DFT results

Mg$_{2}$P$_{2}$Se$_{6}$ [R-3] / HSE06+D3 / highest Γ-point phonon frequency without LO–TO splitting (HSE06): 524 1/cm / fraction of the total IR intensity in the strongest line (HSE06): 57 % / IR intensity of the strongest mode (HSE06): 638 km/mol per formula unit / total IR intensity per unit volume (HSE06): 10.01 km/mol per Å³ / ν (strongest IR line, HSE06): 230 1/cm
SrLaEuNbO6 [P-1] / HSE06 / highest Γ-point phonon frequency without LO–TO splitting (HSE06): 755 1/cm / IR intensity of the strongest mode (HSE06): 1401 km/mol per formula unit / total IR intensity per unit volume (HSE06): 84.62 km/mol per Å³ / fraction of the total IR intensity in the strongest line (HSE06): 11 %
BaCu$_{2}$O$_{4}$ [Cmmm] / HSE06 / highest Γ-point phonon frequency without LO–TO splitting (HSE06): 706 1/cm / IR intensity of the strongest mode (HSE06): 2428 km/mol per formula unit / total IR intensity per unit volume (HSE06): 30.89 km/mol per Å³ / fraction of the total IR intensity in the strongest line (HSE06): 71 % / ν (strongest IR line, HSE06): 632 1/cm
ordered AgGa$_{0.5}$Al$_{0.5}$Te$_{2}$ [I-4] / HSE06 / highest Γ-point phonon frequency without LO–TO splitting (HSE06): 305 1/cm / Raman scattering efficiency of the strongest peak in the 150–450 cm⁻¹ range (HSE06): 44.8 10⁻⁹ per cm and steradian / HSE06 Raman efficiency summed over all non-longitudinal modes between 150 and 450 cm⁻¹: 91.3 10⁻⁹ per cm and steradian / integrated intensity of the strongest Raman peak between 150 and 450 cm⁻¹ relative to the whole spectrum (HSE06): 1 % / HSE06 phonon frequency ω of the strongest Raman-active mode with 150 < ω < 450 cm⁻¹: 200 1/cm